First-principles data

CHCHCHC on Al-terminated θ-CuAl2(001) by r2SCAN+rVV10//rev-vdW-DF2 (remark: the same calculation in rev-vdW-DF2 missed its lab check) → ΔE_f [CH4(g)/H2(g) reference] 5.19 eV
CH3O adsorbed on the Mo(321) surface by r2SCAN+rVV10//rev-vdW-DF2 (remark: the same calculation in rev-vdW-DF2 missed its lab check) → ΔE_f (vs. CH4(g), H2O(g), H2(g)) -0.89 eV
Ti(CH3CH(CH2)CH3)Cl3 adsorbed on Al-terminated γ-TiAl(110) by rev-vdW-DF2 (remark: this method missed its lab check) → E_form using solid Ti and CH4, HCl and H2 gases as references -3.43 eV
N_O defect in a-In-Ga-Zn-O with a cation ratio of In:Ga:Zn = 2:3:1, averaged across sites, E_F at the CBM, relative to half the N2 and half the O2 energies by HISS (remark: a learned potential made the glass; not checked against measurements, and a related check on crystals missed) → defect formation energy E^f[X^q] for q = +1 6.28 eV, defect formation energy E^f[X^q] for q = -1 3.36 eV
C2 adsorbed on the Cu(111) surface by optB88-vdW//rev-vdW-DF2 (remark: the same calculation in rev-vdW-DF2 missed its lab check) → ΔE_f [CH4(g)/H2(g) reference] 4.63 eV
CH2CHCHC on Si-terminated hexagonal MoSi2(10-11) by RPBE//rev-vdW-DF2 (remark: the same calculation in rev-vdW-DF2 missed its lab check) → ΔE_f [CH4(g)/H2(g) reference] 5.33 eV
adsorbed CH2NCH species on the N-terminated (10-11) facet of ε-phase TaN by rev-vdW-DF2 (remark: this method missed its lab check) → ΔE_f (vs. CH4(g), NH3(g), H2(g)) 0.57 eV
SiHCl on the mixed nickel/silicon-terminated NiSi (111) surface by RPBE//rev-vdW-DF2 (remark: the same calculation in rev-vdW-DF2 missed its lab check) → ΔE_f (vs. SiH4(g), HCl(g), H2(g)) -1.18 eV
Ru(cyclo[CCHCHCHCHCH]) adsorbed on Ru/Si-terminated CsCl-type RuSi(110) by RPBE//rev-vdW-DF2 (remark: the same calculation in rev-vdW-DF2 missed its lab check) → E_form (ref. Ru(s), CH4(g), H2(g)) 9.02 eV
SiH2CH2CHCH2 on the Si-terminated (111) surface of NiSi2 by optB88-vdW//rev-vdW-DF2 (remark: the same calculation in rev-vdW-DF2 missed its lab check) → ΔE_f (vs. CH4(g), SiH4(g), H2(g)) 1.55 eV
cyclo[CCH2CH2CH(O)CHCH2CH2CH] adsorbed on Rh(211) by rev-vdW-DF2 (remark: this method missed its lab check) → ΔE_f (vs. H2O(g), CH4(g), H2(g)) 6.62 eV
interstitial O in amorphous In-Zn oxide (In:Zn = 1:1), at a site where it rests at charge 0 as a peroxide ion, with O bonded to Zn at 2.04 Å, In at 2.21 Å, Zn at 2.27 Å, and O bonded to Zn at 2.07 Å, In at 2.17 Å, Zn at 2.28 Å, Fermi level at the conduction band minimum, against ½O2 by DFT (r2SCAN) (remark: a learned potential made the glass; not checked against measurements, and a related check on crystals missed; one site in one model; in a larger cell the conduction band may take its electrons) → defect formation energy E^f[X^q] for q = -2 -0.24 eV
one F atom replacing one O atom in amorphous In-Ga oxide (In:Ga atomic ratio 3:1), O site, original bond lengths 1.85 Å (Ga) and 2.17, 2.31, 2.32 Å (In), Fermi energy at the CBM, relative to ½F2 and ½O2 by hybrid DFT (HSE06) (remark: a learned potential made the glass; not checked against measurements; one site in one model) → defect formation energy E^f[X^q] for q = +1 -0.65 eV
interstitial O in amorphous In-Ga-Zn oxide (In:Ga:Zn = 2:1:1), at a site where it rests at charge 0 as a peroxide ion, with O bonded to Ga at 2.01 Å, In at 2.18 Å, and O bonded to In at 2.20 Å, In at 2.21 Å, In at 2.60 Å, Fermi level at the conduction band minimum, against ½O2 by HSE06 (relaxed in HSE06) (remark: a learned potential made the glass; not checked against measurements, and a related check on crystals missed; one site in one model) → defect formation energy E^f[X^q] for q = 0 0.95 eV, defect formation energy E^f[X^q] for q = -1 0.55 eV, defect formation energy E^f[X^q] for q = -2 -0.32 eV
one F atom replacing one O atom in amorphous In-Ga oxide (In:Ga atomic ratio 2:1), at an O site originally bonded to Ga at 1.85 Å, In at 2.17 Å, In at 2.18 Å, Ga at 2.23 Å, Fermi level at the conduction band minimum, against ½F2 and ½O2 by hybrid DFT (HSE06) (remark: a learned potential made the glass; not checked against measurements; one site in one model) → defect formation energy E^f[X^q] for q = +1 -0.75 eV, defect formation energy E^f[X^q] for q = -1 1.01 eV
O interstitial in amorphous In-Ga-Zn-O (In:Ga:Zn = 3:1:2), where, in charge state 0, a peroxide bond joins an O bound to Zn (2.16 Å) and In (2.21, 2.40 Å) with an O bound to In (2.12, 2.25 Å), E_F at the conduction band bottom, referenced to half the energy of O2 by HSE06 (relaxed in HSE06) (remark: a learned potential made the glass; not checked against measurements, and a related check on crystals missed; one site in one model; includes a lasting rearrangement of the glass) → defect formation energy E^f[X^q] for q = -1 0.10 eV, defect formation energy E^f[X^q] for q = -2 -1.15 eV